Computed values

Formula, Symmetry, Functional, Result
lithium thallium lanthanum bromide (LiTl₂LaBr₆), #14, r2SCAN+rVV10, formation energy -1.6 eV per atom
ScMg₈Pt₆ intermetallic, #148, r2SCAN, states at the Fermi level per eV per atom of its element (Sc 3d) 0.55; states at the Fermi level per eV per atom of its element (Pt 5d) 0.15
Ca₂MgPd₃Al₄ intermetallic, #115, r2SCAN, plasma frequency 5.31 eV; rms Fermi velocity 6.59 ×10⁵ m/s; resistivity times mean free path 11.8 ×10⁻¹⁶ Ω m²; lowest plasma frequency 3.46 eV; highest plasma frequency 6.02 eV; resistivity times mean free path along best axis 9.22 ×10⁻¹⁶ Ω m²
Sr2SiN2, Cmce, r2SCAN, bulk modulus 70 GPa